DFT results

compound, case, theory, remark, result
a-InGaZnO₄ (cooling rate 3 K/ps), "In atom (neighbours O at 2.02, 2.07, 2.12, 2.22 and 2.25 Å; nearest metal Ga at 3.07 Å; 2.33 Å from the defect) at an O vacancy (charge +2; the missing O was bonded to 3 In and 1 Zn; nearest metals In at 2.2 Å, In at 2.3 Å, In at 2.6 Å, Zn at 2.7 Å and Ga at 3.1 Å)", r2SCAN ΔSCF, "not checked against measurements; a learned potential made the glass; without the cell's charged background, about 0.2 eV higher per unit of positive charge", core-electron binding energy shift ΔCEBE of In 3d from the In mean in the defect-free film 0.23 eV
amorphous indium zinc oxide with an atomic In:Zn ratio of 1:1, "In atom (with a share of the trapped electrons; neighbours O at 2.17, 2.20, 2.21, 2.21 and 2.37 Å; nearest metal In at 2.87 Å; 4.89 Å from the defect) at interstitial H (charge -1; as a hydroxyl; nearest metals Zn at 2.5 Å, Zn at 2.6 Å, Zn at 2.7 Å, In at 2.8 Å and Zn at 3.0 Å)", r2SCAN ΔSCF, "not checked against measurements; a learned potential made the glass; it may ionize in a larger cell; metals trap two of the electrons, and in HSE06 such forms are almost never as stable as charge +1; includes a lasting rearrangement of the glass; without the cell's charged background, about 0.2 eV higher per unit of positive charge", core-electron binding energy shift ΔCEBE of In 3d from the In mean in the defect-free film -0.71 eV
amorphous indium gallium zinc oxide with an atomic ratio of In:Ga:Zn = 2:1:1, "In atom (with a share of the trapped electrons; neighbours O at 2.23, 2.23, 2.23 and 2.25 Å; nearest metal Zn at 2.68 Å; 2.15 Å from the defect) at an O vacancy holding one H (charge -1; as H on metal; the missing O was bonded to 2 In and 2 Zn; nearest metals Zn at 1.5 Å, In at 2.1 Å, In at 2.2 Å, Zn at 2.4 Å and In at 3.4 Å)", r2SCAN ΔSCF, "not checked against measurements; a learned potential made the glass; it may ionize in a larger cell; metals trap two of the electrons, and in HSE06 such forms are almost never as stable as charge +1; without the cell's charged background, about 0.2 eV higher per unit of positive charge", core-electron binding energy shift ΔCEBE of In 3d from the In mean in the defect-free film -0.51 eV
amorphous In₂O₃ (a-In₂O₃), "In atom (with a share of the trapped electrons; neighbours O at 2.07, 2.08 and 2.16 Å; nearest metal In at 3.05 Å; 1.76 Å from the defect) at an O vacancy (charge 0; the missing O was bonded to 4 In; nearest metals In at 1.8 Å, In at 2.2 Å, In at 2.9 Å, In at 3.0 Å and In at 3.1 Å)", LAK ΔSCF on r2SCAN geometries, not checked against measurements; a learned potential made the glass; it may ionize in a larger cell; includes a lasting rearrangement of the glass, core-electron binding energy shift ΔCEBE of In 3d from the In mean in the defect-free film -0.94 eV
amorphous In-Ga oxide (In:Ga = 3:1), "In atom (neighbours O at 2.09, 2.13, 2.17, 2.17 and 2.22 Å; nearest metal In at 3.23 Å; 2.77 Å from the defect) at an O vacancy (charge +2; the missing O was bonded to 3 In; nearest metals In at 2.3 Å, In at 2.4 Å, In at 2.5 Å, In at 2.8 Å and Ga at 3.7 Å)", HSE06 ΔSCF on r2SCAN geometries, "not checked against measurements; a learned potential made the glass; without the cell's charged background, about 0.2 eV higher per unit of positive charge", core-electron binding energy shift ΔCEBE of In 3d from the In mean in the defect-free film 0.46 eV
amorphous In-Ga-Zn oxide (In:Ga:Zn = 5:1:3), "In atom (neighbours O at 2.11, 2.14, 2.21, 2.25 and 2.27 Å; H at 2.00 Å; nearest metal Ga at 3.19 Å; 2.0 Å from the defect) at interstitial H (charge -1; as H on metal; nearest metals In at 2.0 Å, In at 2.1 Å, In at 2.3 Å, Zn at 2.8 Å and Ga at 3.4 Å)", HSE06 ΔSCF on r2SCAN geometries, "not checked against measurements; a learned potential made the glass; usually not the lowest form at this charge; without the cell's charged background, about 0.2 eV higher per unit of positive charge", core-electron binding energy shift ΔCEBE of In 3d from the In mean in the defect-free film 0.00 eV
amorphous indium gallium zinc oxide with an atomic ratio of In:Ga:Zn = 4:1:1, "In atom (neighbours O at 2.04, 2.12, 2.12 and 2.31 Å; H at 1.87 Å; nearest metal Zn at 3.19 Å; 1.87 Å from the defect) at an O vacancy holding one H (charge +1; as H on metal; the missing O was bonded to 3 In and 1 Zn; nearest metals In at 2.0 Å, In at 2.2 Å, Zn at 2.3 Å, In at 2.4 Å and Zn at 3.2 Å)", LAK ΔSCF on r2SCAN geometries, "not checked against measurements; a learned potential made the glass; without the cell's charged background, about 0.2 eV higher per unit of positive charge", core-electron binding energy shift ΔCEBE of In 3d from the In mean in the defect-free film 0.19 eV
amorphous In-Ga-Zn oxide (In:Ga:Zn = 3:1:2), "In atom (with a share of the trapped electrons; neighbours O at 2.07, 2.22 and 2.39 Å; nearest metal Zn at 2.75 Å; 1.7 Å from the defect) at an O vacancy (charge 0; the missing O was bonded to 1 In, 2 Ga and 1 Zn; nearest metals In at 1.7 Å, Ga at 2.0 Å, Zn at 2.1 Å, Ga at 2.2 Å and In at 3.7 Å)", LAK ΔSCF on r2SCAN geometries, not checked against measurements; a learned potential made the glass; it may ionize in a larger cell, core-electron binding energy shift ΔCEBE of In 3d from the In mean in the defect-free film -0.66 eV
amorphous indium gallium oxide with an atomic In:Ga ratio of 2:1, "In atom (neighbours O at 2.06, 2.10, 2.12 and 2.15 Å; H at 1.88 Å; nearest metal Ga at 3.18 Å; 1.88 Å from the defect) at interstitial H (charge -1; as H on metal; nearest metals In at 1.9 Å, In at 1.9 Å, In at 2.8 Å, In at 3.0 Å and In at 3.3 Å)", HSE06 ΔSCF on r2SCAN geometries, "not checked against measurements; a learned potential made the glass; usually not the lowest form at this charge; includes a lasting rearrangement of the glass; without the cell's charged background, about 0.2 eV higher per unit of positive charge", core-electron binding energy shift ΔCEBE of In 3d from the In mean in the defect-free film -0.14 eV
amorphous indium gallium zinc oxide with an atomic ratio of In:Ga:Zn = 1:1:2, "In atom (neighbours O at 2.05, 2.19, 2.23, 2.24 and 2.37 Å; H at 1.78 Å; nearest metal Zn at 3.14 Å; 1.78 Å from the defect) at interstitial H (charge -1; as H on metal; nearest metals In at 1.8 Å, In at 2.0 Å, In at 2.9 Å, Zn at 3.0 Å and Zn at 3.0 Å)", r2SCAN ΔSCF, "not checked against measurements; a learned potential made the glass; usually not the lowest form at this charge; includes a lasting rearrangement of the glass; without the cell's charged background, about 0.2 eV higher per unit of positive charge", core-electron binding energy shift ΔCEBE of In 3d from the In mean in the defect-free film -0.79 eV
amorphous indium gallium zinc oxide with an atomic ratio of In:Ga:Zn = 1:3:2, "In atom (with a share of the trapped electrons; neighbours O at 2.20, 2.30 and 2.45 Å; nearest metal Ga at 3.03 Å; 2.65 Å from the defect) at interstitial H (charge -1; as a hydroxyl; nearest metals Zn at 2.4 Å, In at 2.7 Å, In at 2.8 Å, Ga at 2.8 Å and Ga at 3.0 Å)", r2SCAN ΔSCF, "not checked against measurements; a learned potential made the glass; it may ionize in a larger cell; metals trap two of the electrons, and in HSE06 such forms are almost never as stable as charge +1; without the cell's charged background, about 0.2 eV higher per unit of positive charge", core-electron binding energy shift ΔCEBE of In 3d from the In mean in the defect-free film -0.66 eV
InP, "P vacancy, charge +3, atom: In with 3 P at 2.49 Å, 3.1 Å from the defect", PBEsol ΔSCF on r2SCAN geometries, "such values missed their lab check, which had only other elements; one k-point can split like atoms by about 0.3 eV", In 3d core-level shift relative to the perfect crystal 1.17 eV